Computed values

- S substituting for Si at the (110) twin boundary in MnP-type NiSi, substituting for Si 1.0 Å from the boundary plane, one solute atom per 0.68 nm²: r²SCAN (remark: not checked against measurements) segregation energy relative to a substitutional site in bulk NiSi (negative = favorable segregation) -0.25 eV